Computed values

At the ωB97M-V without VV10//ωB97X-D3(BJ) level, gaseous BCl2(NEt2) (name: dichloro(diethylamino)borane) (remark: not checked against measurements) shows a mean static electronic polarizability volume α′ of 14.9 Å3.

According to r2SCAN+rVV10, a single P atom adsorbed on Cu(100) has a minimum adatom–Cu distance in the ground-state adsorption geometry of 2.23 Å, a height h at the preferred adsorption site, above the top atom of the clean surface of 1.31 Å, a QTAIM (Bader) charge at the minimum-energy site of -0.43 e and an adatom spin moment magnitude (Hirshfeld) at the preferred adsorption site of 0.00 Bohr magnetons.

According to r2SCAN+rVV10, the reaction O-H* + Hf(NO3)4 → O-Hf(NO3)3* + HNO3 on amorphous Ta2O5 with 4.7 OH per nm² (1.27 nm² cell) (remark: not checked against measurements; one patch of a glass that a learned potential made; the slab has a lower form) has a reaction energy before product desorption, relative to the separated reactants of -1.20 eV, a reaction energy including product desorption, relative to the separated reactants of -0.81 eV and an E_des of the gaseous product of 0.39 eV.

According to optB86b-vdW, AbC AcB-stacked antiparallel bilayer ZrSe2 (at -4% biaxial strain, sites lettered from the bottom, anions in capitals) (remark: not checked against measurements; rough, as the gap is nearly or fully closed; sensitive to the choice of valence shells) has a vertical separation between the closest atomic planes of neighboring layers of 3.061 Å.

At the harmonic transition-state theory on optB88-vdW//rev-vdW-DF2 level, the reaction CHCHO* → C2H2* + O* on Ir(111) (remark: the same calculation in rev-vdW-DF2 missed its lab check on barriers) shows a log10 of the forward rate coefficient in s⁻¹ at 200 °C of -1.4, a log10 of the forward rate coefficient in s⁻¹ at 300 °C of 1.1, a log10 of the forward rate coefficient in s⁻¹ at 400 °C of 2.9 and a log10 of the reverse rate coefficient in s⁻¹ per surface site at 300 °C, for unit coverages of the reacting species of 0.8.

At the HSE06 level, an N dangling bond (backed by three Ga) with O in place of the N near the interface of Al2SiO5 on GaN(0001) (1.2 Å into the GaN from interface 2, the N face, (000-1), of GaN against Al2SiO5) (remark: one site in one model) shows a total spin magnetic moment (q = 0) of 0.00 Bohr magnetons, a nearest-neighbour distance of the O atom (O–Ga), q = 0 of 1.898 Å and a q_IAO(O), charge state 0 of -0.74 e.

At the rev-vdW-DF2 on r2SCAN+rVV10 geometries level, the reaction Si-O + HBr → Si-Br + H-O of one molecule with one Si-O bond in P2O5-SiO2 glass with an atomic ratio Si:P of 8:1 (model composition Si32P4O74) (mean over 3 typical bonds) (remark: barely checked against measurements; the glass is a bond-switching model; probably about 0.2 eV too low, to judge by coupled cluster on molecules; at some sites the attacked bond doesn't fully break) shows an energy of the transition state with respect to the separated reactants (free molecule and glass) of 1.77 eV and an activation energy relative to the molecule's lowest-energy state next to the bond of 1.57 eV.

According to PBEsol + Landauer transport, Mn-doped Σ5 (210)[001] symmetric tilt grain boundary in fcc Rh (substituting for Rh, 6.19 solute atoms per nm²) (remark: the same calculation in r2SCAN missed its lab check on pure metals' clean boundaries; what a magnetic solute adds depends strongly on the functional; may not be converged) has an AR_↑ of 0.962 fΩ m² and a spin-down specific resistance of 1.17 fΩ m².